With DFT-PBEsol, we obtain for the (001) cesium selenide surface in Pnma (5.3 Å thin film) an ionization potential of 2.32 eV.
With DFT-r2SCAN, we obtain for Al2B4P3N3 in C2 a crystal density of 3.072 g/cm3, an average nearest-neighbour interatomic distance of 1.733 Å, a length of lattice vector a of 4.133 Å, a unit cell dimension b of 14.81 Å, a lattice parameter c of 4.129 Å and a cell angle beta (conventional cell) of 96.81 °.
With MACE-MPA-0 (machine-learned potential), we obtain for TiBi2AlO6 in R-3 (remark: doubtful: the cell is unstable against strain in DFT) an elastic constant C44 of 54.25 GPa.
With DFT-r2SCAN, we obtain for the (11-20) MgSnAs2 surface in R3m (6.4 Å thin film) (remark: doubtful: it includes the strain energy of another functional's geometry) a surface energy of 0.62 J/m2.
Calculations on NbW6 in C2/m with DFT-PBE yield a shortest interatomic distance of 2.732 Å.
Calculations on a two-dimensional crystal of hafnium ditelluride in P-3m1 (thickness 1 layer) with SCAN (remark: doubtful: it includes the strain energy of another functional's geometry) yield a formation energy per atom of -0.85 eV per atom.
Calculations on the (001) B20 cobalt monogermanide surface (13.9 Å thin film) with DFT-PBE yield a work function of 4.51 eV.
With DFT (LDA), we obtain for a two-dimensional crystal of ordered HfTe1.5S1.5 in Pm (3 layers thick) (remark: doubtful) a work function of 5.10 eV.
Calculations on ordered CdS0.5Se0.5 in Cm with DFT-PBE yield a frequency of the highest optical mode at Γ in the computed cell of 257.5 cm-1.
Calculations on a neutral Nb vacancy (V_Nb) (site 5 of 5) in TaNb5C2N4 in P1 (calculated in a cell of 24 atoms) with DFT-PBEsol yield a density of states N(E) averaged over approximately E_F ± 0.4 eV of 0.345 states/eV per atom.
With HSE06@PBE, we obtain for the (010) Cd3SSe2 surface in Imm2 (19.1 Å thin film) a calculated E_g of 1.85 eV.
Calculations on the (100) ordered Sn0.5Ge0.5O2 surface in Pmn2_1 (7.7 Å thin film) with DFT-PBEsol yield an electron affinity χ of 6.18 eV.
Calculations on CsKMnH6 in F-43m with DFT-PBEsol yield a minimum optical phonon frequency ω_min at the Γ point (imaginary modes negative) of 39.26 cm-1.
With rev-vdW-DF2, we obtain for W substituting for Mo (W_Mo) in MoRu in P-6m2 (substitution level 1/18) (remark: doubtful: it includes the strain energy of another functional's geometry) a substitutional energy of 0.02 eV.
With DFT-PBEsol, we obtain for a slab cut parallel to the (111) plane of palladium (roughly 9 Å in thickness, outermost Pd sites occupied by Ag) a work function of 4.80 eV.
With r2SCAN+rVV10, we obtain for the (010) CoAuC2Se2 surface in Pc (16.9 Å thin film) a calculated E_g of 0.00 eV.
With EAM (force field), we obtain for the (100) ordered W0.8Mo0.2 surface in C2/m (19.3 Å thin film) a surface energy of 3.10 J/m2.
Calculations on a neutral Cl vacancy (V_Cl) in NbS2Cl2 in C2/m (30 atoms per supercell, pure elements as reference) with PBE+D3(BJ) yield an E_f of 3.11 eV.
Calculations on a sheet of PtS2 in P-3m1 (1 layer) with optB88-vdW yield an effective mass of electrons of 0.39 mₑ.
Calculations on Ti substituting for Hf in HfZrC2 in R-3m (1 in 7) with DFT-PBE yield a substitutional energy of 0.64 eV.
Calculations on In substituting for Ti (In_Ti) in TiRuO4 in Cmmm (substitution level 1/4) with optB86b-vdW (remark: doubtful: it includes the strain energy of another functional's geometry) yield a substitutional energy of 5.23 eV.
With DFT-PBEsol, we obtain for ZrTiSi4 in P21/m a density of states N(E) averaged over approximately E_F ± 0.4 eV of 0.285 states/eV per atom.
Calculations on the (010) In2AlAs2Sb surface in Imm2 (4.3 Å thin film) with DFT-r2SCAN yield an average nearest-neighbour interatomic distance of 2.556 Å, a film thickness (nucleus to nucleus) of 4.439 Å and a shortest interatomic distance of 2.488 Å.
With DFT (LDA), we obtain for a sheet of ZrTiSe2Te2 in Pm (1 layer) (remark: doubtful: it includes the strain energy of another functional's geometry) a formation energy per atom of -0.98 eV per atom.
Calculations on Al substituting for Fe (Al_Fe) in CaMgFeH6 in F-43m (substitution level 1/4) with DFT-HSE06 yield a calculated maximum bandgap in the neighbourhood of the Fermi energy of 3.306 eV and a calculated energy gap between occupied and unoccupied states of 0.000 eV.
Calculations on a neutral In vacancy (site 2 of 4) in In2AlN3 in P3m1 (36-atom cell) with DFT-PBE yield a net spin magnetic moment per cell of 2.999 μ_B and a maximum spin magnetic moment on a single atom of 0.499 μ_B.
With SCAN, we obtain for TaW2MoN4 in Amm2 (remark: doubtful: it includes the strain energy of another functional's geometry) a formation energy per atom of -0.45 eV per atom.
Calculations on a neutral Se vacancy (V_Se) in Zn2Hg2S3Se in Pmm2 (32 atoms per supercell, pure elements as reference) with DFT-r2SCAN (remark: doubtful: it includes the strain energy of another functional's geometry) yield an E_f of 1.89 eV.
Calculations on Al substituting for Mg (Al_Mg) (next to 1 S and 3 Se) in Mg3SSeTe in P3m1 (substitution level 1/12) with SCAN (remark: doubtful: it includes the strain energy of another functional's geometry) yield a substitutional energy of 2.64 eV.
Calculations on a two-dimensional crystal of boron nitride (in-plane strain ε_xx = ε_yy = +1.6%) with PBEsol+D3(BJ) yield an ionization potential of 5.96 eV.
Calculations on CoNiAl2 in Pmm2 with DFT-PBE yield a calculated E_g of 0.00 eV.
With DFT-r2SCAN, we obtain for the (10-10) HfZr2N3 surface in P-3m1 (11.2 Å thin film) a work function of 3.81 eV.